Computed values

Ca3ZrTa3N8 [R-3m, No. 166], neutral vacant Ta site, 30-atom supercell, elemental reference states
functional: HSE
remark: doubtful: it includes the strain energy of another functional's geometry
defect formation enthalpy ΔHf: 10.9 eV

TlCuTiTe3 [P-1], neutral Te-on-Ti antisite, 36-atom cell, from the pure elements
functional: PET-OMat-S (machine-learned potential)
defect formation enthalpy ΔHf: 2.7 eV

NiAu2Zn [P4/mmm], neutral Ni-on-Au antisite, 32-atom cell, from the pure elements
functional: GGA-PBEsol
defect formation enthalpy ΔHf: 0.3 eV

Ag3SbF12 [P-1], neutral Ag vacancy (2-fold site), 32-atom cell, from the pure elements
functional: r²SCAN
defect formation enthalpy ΔHf: 3.5 eV

MoVS3Se [Pmm2], neutral Se-on-S antisite (site 3 of 3), 24-atom cell, from the pure elements
functional: r²SCAN
remark: doubtful: it includes the strain energy of another functional's geometry
defect formation enthalpy ΔHf: 0.4 eV

Cd3Hg2Zn3S8 [P3m1], neutral S vacancy (site 6 of 8), 48-atom cell, from the pure elements
functional: GGA-PBEsol
defect formation enthalpy ΔHf: 3.6 eV

ZrTaSe2Te2 [P-3m1], neutral Ta-on-Te antisite, 24-atom cell, from the pure elements
functional: HSE06+D3(BJ)
remark: doubtful: it includes the strain energy of another functional's geometry
defect formation enthalpy ΔHf: 3.6 eV

InGa5P2As4 [Pmm2, No. 25], neutral Ga on the P site (site 2 of 2), 24-atom supercell, elemental reference states
functional: GGA-PBEsol
defect formation enthalpy ΔHf: 2.2 eV

ZrPdAs [P63/mmc], neutral Zr vacancy (site 2 of 2), 36-atom cell, from the pure elements
functional: rMS-RPBEl
remark: doubtful: it includes the strain energy of another functional's geometry
defect formation enthalpy ΔHf: 2.9 eV

NbPt6Ga [P4/mmm, No. 123], neutral vacant Ga site, 32-atom supercell, elemental reference states
functional: GGA-PBEsol
defect formation enthalpy ΔHf: 1.9 eV

K2Li2PbO4 [C2/m, No. 12], neutral vacant Li site, 27-atom supercell, elemental reference states
functional: DFT-LDA
remark: doubtful: it includes the strain energy of another functional's geometry
defect formation enthalpy ΔHf: 4.6 eV

TaSn2Se6, neutral vacant Se site (next to 1 Sn and 2 Ta) in a sheet, 27-atom supercell, elemental reference states
functional: MACE-MPA-0 (machine-learned potential)
defect formation enthalpy ΔHf: 1.3 eV